DFT results

Within PBEsol, MgHgTe10 [C2/m] (at 4 GPa) is found to have a DOS near E_F (about ±0.4 eV) of 0.394 states/eV per atom.

Ni4GeSi [Pmc21, no. 26] (biaxially strained by -2.4% in the (100) plane) was studied in optB88-vdW, where its DOS near E_F (about ±0.4 eV) equals 0.433 states/eV per atom.